DFT results

RPBE//rev-vdW-DF2 gives the loss of one O atom from adsorbed HCOOH to the Ru(0001) surface, leaving CHOH* and O*, at a CO precoverage of 9.8 per nm² (1.02 nm² of surface per periodic cell) (remark: any barrier to entering the layer is left out) a transition-state energy relative to the gas-phase reactant of 1.79 eV.
r²SCAN+rVV10 on rescaled rev-vdW-DF2 geometries gives Cl-substituted TaSi2(10-12) (Si-terminated, one Si → Cl, site depth 0.4 Å) (chlorine relaxes away from the ideal site) (remark: the same calculation in rev-vdW-DF2 missed its lab check on pure metals) a ΔE for host + HCl(g) → host with Cl replacing one Si + ½ H2(g) + Si(s) of -1.13 eV and a segregation energy E_seg with respect to the same type of site at a depth of 4.2 Å (negative if this site is favoured) of -4.61 eV.
r2SCAN predicts that a Zn atom (bonded to 4 O; 2.84 Å from the defect) at an O vacancy holding two H (charge 0; as two H on metals; the missing O was bonded to 1 In, 1 Ga and 1 Zn; nearest metals Zn at 2.1 Å, In at 2.1 Å, Zn at 2.7 Å, Ga at 3.0 Å and Ga at 3.1 Å) in amorphous InGaZnO4 quenched at 3 K/ps (remark: such values missed their lab check; a learned potential made the glass) has a ⁶⁷Zn NMR quadrupolar coupling parameter C_Q of 21.7 MHz and an asymmetry parameter η of the electric field gradient tensor of 0.61.
r²SCAN + transition-state theory gives missing oxygen atom in amorphous In-Ga-Zn oxide with In, Ga and Zn in the atomic ratio 1:1:4 (S1 (156-atom structural model)) (remark: a learned potential made the glass; not checked against measurements) a common logarithm of the defect's diffusion coefficient in cm² s⁻¹, charge state +2, 100 °C of -22.3, a common logarithm of the defect's diffusion coefficient in cm² s⁻¹, charge state +2, 200 °C of -17.9, a common logarithm of the defect's diffusion coefficient in cm² s⁻¹, charge state +2, 300 °C of -15.1 and a common logarithm of the defect's diffusion coefficient in cm² s⁻¹, charge state +2, 400 °C of -13.1.
rev-vdW-DF2//r²SCAN+rVV10 gives the reaction Ru(tmm)(CO)3 → Ru(tmm)(CO)3* (between the inhibitors; Ru(tmm)(CO)3 = tricarbonyl(trimethylenemethane)ruthenium) at a full inhibitor layer of (dimethylamino)trimethylsilane (bound by SiMe3(NMe2) → SiC5H14N* + ½ H2; 2.0 per nm²) on Mo (110), bare (cell footprint 1.54 nm²) (remark: not checked against measurements; the inhibitors move aside, over an unknown barrier; the top may be a constrained point on the way into the layer) an energy of the transition state with respect to the separated reactants of 0.52 eV.
r²SCAN+rVV10 gives H2 on free-standing monolayer MoS2 with 1/16 of the top-layer S atoms removed (molecularly adsorbed at 0.72 per nm²) (remark: not checked against measurements; at best metastable, as a reacted form is lower in r2SCAN+rVV10) an adsorption energy, negative when adsorption is favourable of -0.03 eV.
RPBE//rev-vdW-DF2 gives the reaction BO* → B* + O* on Co/Si-terminated CoSi(100) (remark: not checked against measurements) a reaction energy relative to isolated adsorbed species, without coadsorbate interactions of 1.56 eV.
PBEsol on r²SCAN+rVV10 geometries gives an isolated slab with 5 metal-atom layers built from bulk ferroelectric Pca21 ZrO2 in the (111) orientation (c as the polar axis, 2 O removed from each side per 46 Å² cell, 2 F added for every O removed) (remark: not checked against measurements; includes the effect of the field from its faces' net charge; it may have no barrier to the lower form; only metastable) an excess energy normalised to surface area, averaged over both sides, taking the crystal and free HF and H2O at 0 K as zero of -0.063 J m⁻², an energy measured from bulk monoclinic (P21/c) and reservoirs of free HF and H2O at 0 K of 34.2 meV per cation and a ΔE per O → 2 F exchange vs. the bare slab (HF in, H2O out, negative if favorable) of -1.934 eV.
r²SCAN+rVV10 gives a free-standing (112) film of 8 cation layers cut from tetragonal (P42/nmc) Hf0.5Zr0.5O2 (indexed on a 3.6 × 3.6 × 5.2 Å cell, Hf and Zr in alternate planes, with 3 × (O replaced by NH) on each face per 37 Å² cell) (remark: not checked against measurements) a mid-film cation–anion polar displacement (in-plane magnitude) of 0.066 Å and a magnitude of the cation off-centring relative to the anions, perpendicular to the surface, at the centre of the film of 0.000 Å.
transition-state theory on rev-vdW-DF2//r²SCAN+rVV10 predicts that the reaction O-H* + Mo(NMe2)4 → O-Mo(NMe2)3* + HNMe2 (Mo(NMe2)4 = tetrakis(dimethylamido)molybdenum) on wurtzite-type CoO(0001) surface with a bridging OH coverage of 5.7 nm⁻² (model of the native oxide of Co) (in-plane cell area 1.40 nm², pressure of the gas 10 Pa) (remark: this method missed its lab check on sticking probabilities; a spin crossing wasn't calculated; an electron probably moves on adsorption; includes a rearrangement of the surface; its electronic state is in doubt; this method nearly closes the oxide's gap) has an Arrhenius activation energy of the reaction from the adsorbed state at 250 °C of 0.95 eV and a log10[k(250 °C)/s⁻¹] for the adsorbed precursor state reacting of 3.5.
r²SCAN-D4//ωB97X-D3(BJ) gives electron-attachment-induced OH loss from gas-phase TaO2(OH) giving TaO2⁻ (remark: not checked against measurements) a 0 K thermochemical threshold energy of 2.94 eV.
HSE06 on r²SCAN geometries gives an In atom (neighbours O at 2.08, 2.20, 2.23 and 2.31 Å; nearest metal Ga at 2.91 Å; 1.47 Å from the defect) with the most spin in its sphere at an O vacancy holding one H (charge 0; as H on metal; the missing O was bonded to 1 In and 2 Ga; nearest metals In at 1.5 Å, Ga at 1.8 Å, Zn at 2.3 Å, Ga at 2.8 Å and Zn at 3.7 Å) in amorphous oxide with a metal composition of In:Ga:Zn = 1:2:1 (remark: a learned potential made the glass; this form is never the stable one in HSE06) a s-projected atomic spin population (PAW sphere) of 0.116 electrons, a p-orbital spin population in the atom's PAW sphere of 0.076 electrons and a l = 2 spin population in the atom's PAW augmentation sphere of 0.008 electrons.
transition-state theory on ωB97M-V//r²SCAN+rVV10 predicts that the reaction Ru(chd)(CO)2* + H2 → Ru(chd)(CO)(H2)* + CO (with the co-reactant's H-H bond parted) on amorphous SiO2 with 4.1 OH per nm², carrying the product of Ru(chd)(CO)3 → Ru(chd)(CO)2* + CO (in-plane cell area 1.45 nm², pressure of the gas 10 Pa) (remark: not checked against measurements; a higher saddle may lie on the way; one patch of a glass that a learned potential made; the precursor's own reaction is doubtful; the slab has a lower form) has a log10 of the site-normalized net reaction rate in s⁻¹ at 150 °C, with competing channels neglected of -10.9, a log10 of the site-normalized net reaction rate in s⁻¹ at 250 °C, with competing channels neglected of -8.1, a log10 of the site-normalized net reaction rate in s⁻¹ at 350 °C, with competing channels neglected of -6.3 and a log10 of the site-normalized net reaction rate in s⁻¹ at 450 °C, with competing channels neglected of -5.0.
PBEsol ΔSCF on HSE06 geometries gives a Si atom (bonded to 1 O at 1.64 Å and 3 Si at 2.44 to 2.48 Å; 1.4 Å from the defect's centre; 1.3 Å into the Si from the interface) at an O vacancy (charge 0; 0.9 Å into the Si from the interface) in a stack of SiO2 on Si(001) (model 2) (remark: atoms' shifts narrowly missed their lab check; one small model of the interface; the frozen core made Si's shifts 12% too large in test molecules) a Si 2p binding energy shift with respect to the same atom without the defect of -0.48 eV, a Si 2p core-level shift in the initial-state approximation, with respect to the same atom in the absence of the defect of -0.05 eV and a Si 2p ΔBE, final-state part (with defect minus without, same atom) of -0.43 eV.
rev-vdW-DF2 gives an ordered monolayer of the thiol C8H18S (R-SH → RS* + H*, R = octyl, H* on a surface anion) on clean (001) surface of monoclinic WO3 (1.84 molecules/nm², 1 per cell) (remark: this kind of calculation missed its lab check; such changes were mostly too negative; protons moved, so the layer isn't quite the equation's product) a Φ_coated − Φ_uncoated (step in E_vac at zero band bending) of -1.21 eV.
ωB97M-V//r²SCAN+rVV10 with a CCSD(T) cluster correction predicts that the reaction PH3(g) + H* → PH2* + H2(g) (exchange with a surface group; the two bonds swap partners) at a surface Si atom on H-terminated Si(001)-(2×1) under +3.0% in-plane strain (cell cross-section 2.51 nm² parallel to the surface) (remark: not checked against measurements) has an adsorption energy of the reactant before it reacts (negative values mean binding) of -0.32 eV, a reaction energy after desorption of the gaseous product, relative to the separated reactants of -0.23 eV, a product-complex energy relative to the separated reactants (products adsorbed, not yet desorbed) of -0.27 eV and an E_des (product) of 0.04 eV.